Simulation summary

monoclinic HfO2, yttrium-copper pair (Y(Hf)–Cu(i)), charge +2, atom: Y with 7 O at 2.16 to 2.34 Å, part of the defect | DFT (r2SCAN) | Bader charge of Y (ground state) 2.24 e
bixbyite Y2O3, germanium-hafnium pair (GeY–HfY), charge 0, on the Y site with 6 O at 2.28 Å and the Y site with 6 O at 2.25 to 2.33 Å | DFT (r2SCAN) | Bader charge of Y (one atom 3.4 Å from the defect's centre) 2.20 e | Bader charge of O (one atom 3.4 Å from the defect's centre) -1.45 e | Bader charge of O (one atom 3.6 Å from the defect's centre) -1.42 e | Bader charge of O (one atom 3.7 Å from the defect's centre) -1.43 e | Bader charge of O (one atom 3.9 Å from the defect's centre) -1.44 e | Bader charge of Y (one atom 4.4 Å from the defect's centre) 2.20 e